Li3Al (Fm-3m) was studied in PBEsol, where its logarithmic mean energy of the phonons that couple equals 19.2 meV, its London penetration depth without defects equals 36 nm, its coherence length without defects equals 471 nm, its spread of the superconducting gap over the Fermi surface equals 25 % and its product of λ and the phonons' mean square energy equals 335 meV².
Hg3Th (P6_3/mmc) was studied in PBEsol, where its logarithmic mean energy of the phonons that couple equals 6.4 meV, its London penetration depth without defects equals 59 nm, its coherence length without defects equals 3029 nm and its product of λ and the phonons' mean square energy equals 27 meV².